{"compound": "TiAuCu2", "space_group": "Fm-3m", "method": "OFR2", "remark": "doubtful: the cell and its end members may not have kept one structure", "enthalpy of mixing ΔH_mix from the P4/mmm end members AuCu and TiCu [meV per atom]": -151.7}